First-principles data

PBEsol+D3 gives Rb2ClF (P4/mmm) (remark: doubtful: the cell and its end members may not have kept one structure) a mixing energy relative to RbCl and RbF in the Fm$\bar{3}$m structure of 111.7 meV atom⁻¹.